We ran r2SCAN+SOC on the (010) surface plane of Hf2Nb2CN2 [Imm2] (11.2 Å film) (remark: doubtful: it includes the strain energy of another functional's geometry) and found that its surface energy is 1.71 J m-2.
We ran r2SCAN meta-GGA on the (010) surface plane of Ba3Cu2O5 [Immm] (8.1 Å film) and found that its surface energy is 0.73 J m-2.
When the (001) surface of NdP [Fm-3m] (5.8 Å film) is calculated with HSE06 hybrid DFT (remark: doubtful: it includes the strain energy of another functional's geometry), the surface energy is 0.57 J m-2.
We ran DFT (PBEsol) on the (11-20) surface plane of PtSeTe [P3m1] (9.9 Å film) and found that its surface energy is 0.95 J m-2.
When the (100) surface plane of Zr2PdSi2 [Immm] (3.8 Å film) is calculated with DFT-LDA (remark: doubtful: it includes the strain energy of another functional's geometry), the surface energy is 2.45 J m-2.
When the (001) surface of Pt8Ni [I4/mmm] (3.9 Å film) is calculated with HSE06 hybrid DFT (remark: doubtful: it includes the strain energy of another functional's geometry), the surface energy is 2.01 J m-2.
We ran PET-OMat-S (machine-learned potential) on the (010) surface of Ti5WGe2Si2 [Cmmm] (6.5 Å film) and found that its surface energy is 1.18 J m-2.
When the (100) surface plane of RaMnSbF [P4/nmm] (9.0 Å film) is calculated with SOGGA (remark: not the ground state; doubtful: it includes the strain energy of another functional's geometry), the surface energy is 0.48 J m-2.
When the (110) surface plane of V4W5 [I4/mmm] (13.0 Å film) is calculated with DFT (PBEsol), the surface energy is 3.25 J m-2.
When the (11-20) surface plane of KCuSe [P6_3/mmc] (4.1 Å film) is calculated with PET-OMAD-S (machine-learned potential), the surface energy is 0.35 J m-2.
When the (11-20) surface plane of MgLaAu2Zn2 [P-3m1] (8.9 Å film) is calculated with DFT (PBEsol), the surface energy is 1.11 J m-2.
When the (110) surface plane of chalcopyrite ZnSiSb2 (6.4 Å film) is calculated with PET-OMAD-S (machine-learned potential), the surface energy is 0.60 J m-2.
We ran vdW-DF-C09 on the (100) surface plane of Pt6Ag5 [C2/m] (14.7 Å film) (remark: doubtful: it includes the strain energy of another functional's geometry) and found that its surface energy is 2.35 J m-2.
When the (010) surface of WHg2TlF6 [Immm] (7.8 Å film) is calculated with OFR2 (remark: doubtful: it includes the strain energy of another functional's geometry), the surface energy is 0.10 J m-2.
We ran PET-OMAD-S (machine-learned potential) on the (110) surface plane of Ru3B [Cmcm] (10.6 Å film) and found that its surface energy is 3.54 J m-2.
When the (101) surface plane of tetragonal sodium aluminum hydride (4.5 Å film) is calculated with DFT (PBEsol), the surface energy is 0.20 J m-2.